Simulation summary

AlSr2BaO4F (space group I4/mcm) by r²SCAN -> high-frequency dielectric constant 3.30, ε_0 − ε_∞ 10.0, refractive index (RI) 1.82, refractive index anisotropy (Δn) 0.022, reflectivity below the band gap 0.084, α_el 13.8 Å³ per formula unit
Sc8N5 (space group R-3m) by r²SCAN -> root-mean-square displacement of Sc along one axis at 298 K 0.064 angstrom, root-mean-square displacement of N along one axis at 298 K 0.069 angstrom